DFT results

KCr(SO4)2 (P-3) | r2SCAN+U shifted to the HSE06 gap | long-wavelength refractive index: 1.66 | optical dielectric constant: 2.74 | n(589 nm): 1.67 | zero-frequency electronic birefringence Δn(0): 0.007 | birefringence at 589 nm: 0.007 | Abbe number Vd: 48
triclinic C21H13BF2N2S (P-1, triclinic) | r2SCAN+rVV10 shifted to the HSE06 gap | long-wavelength refractive index: 2.09 | optical dielectric constant: 4.37 | zero-frequency electronic birefringence Δn(0): 0.889 | birefringence at 589 nm: 4.147 | optical absorption edge at 1 μm⁻¹ (direct transitions only): 2.05 eV | computed onset energy in excess of the band gap Eg: 0.04 eV
trigonal DyHoCF2 (P3m1, trigonal) | r2SCAN shifted to the HSE06 gap | long-wavelength refractive index: 2.48 | optical dielectric constant: 6.17 | n(589 nm): 3.22 | zero-frequency electronic birefringence Δn(0): 0.255 | birefringence at 589 nm: 0.995 | optical absorption edge at 1 μm⁻¹ (direct transitions only): 2.09 eV
BaTiS4 (C2/c) | r2SCAN+rVV10 shifted to the HSE06 gap | long-wavelength refractive index: 2.41 | optical dielectric constant: 5.80 | n(589 nm): 2.67 | zero-frequency electronic birefringence Δn(0): 0.259 | birefringence at 589 nm: 0.361 | optical absorption edge at 1 μm⁻¹ (direct transitions only): 2.44 eV
monoclinic CsKVCl6 (Cm, monoclinic) | r2SCAN+U+rVV10 shifted to the HSE06 gap | long-wavelength refractive index: 1.92 | optical dielectric constant: 3.69 | n(589 nm): 2.05 | zero-frequency electronic birefringence Δn(0): 0.049 | birefringence at 589 nm: 0.062 | optical absorption edge at 1 μm⁻¹ (direct transitions only): 2.51 eV
rhombohedral NaLi2UCl6 (R3, rhombohedral) | r2SCAN+U shifted to the HSE06 gap | long-wavelength refractive index: 1.73 | optical dielectric constant: 3.00 | n(589 nm): 1.77 | zero-frequency electronic birefringence Δn(0): 0.009 | birefringence at 589 nm: 0.010 | Abbe number Vd: 26
PrFe(CN)6·4H2O (Cmcm) | r2SCAN+rVV10 shifted to the HSE06 gap | long-wavelength refractive index: 1.64 | optical dielectric constant: 2.68 | n(589 nm): 1.66 | zero-frequency electronic birefringence Δn(0): 0.023 | birefringence at 589 nm: 0.027 | Abbe number Vd: 33
trigonal CsNp(PO4)2 (P-3, trigonal) | r2SCAN shifted to the HSE06 gap | long-wavelength refractive index: 1.74 | optical dielectric constant: 3.02 | n(589 nm): 1.79 | zero-frequency electronic birefringence Δn(0): 0.019 | birefringence at 589 nm: 0.017 | Abbe number Vd: 18